Computed values

compound; case; functional; remark; quadrupole coupling C_Q of ¹⁷O [MHz]; field-gradient asymmetry η
amorphous 2:3:1 indium-gallium-zinc oxide; O atom (bonded to 1 In, 2 Ga and 1 Zn at 1.84 to 2.45 Å), melt-quench model no. 5, without defects; r2SCAN; "such values missed their lab check; a learned potential made the glass"; 2.97; 0.64